Task: estimate the DFT-r2SCAN result for calcium-ferrite-type CaGa2O4 (space group Pnma).
Answer: calculated minimum direct band gap 4.14 eV

Q: What does r2SCAN+rVV10 give for orthorhombic PaO2Br (space group Cmcm)?
A: The calculated minimum direct band gap is 2.66 eV and the calculated band-gap energy (incl. SOC) is 2.25 eV.

Q: What does r2SCAN+rVV10 give for monoclinic CdRbI2Cl (space group P2_1/m)?
A: The calculated minimum direct band gap is 3.35 eV and the calculated band-gap energy (incl. SOC) is 3.12 eV.

Task: estimate the DFT-r2SCAN result for monoclinic Cr2NiS4 (space group C2/m).
Answer: calculated minimum direct band gap 0.74 eV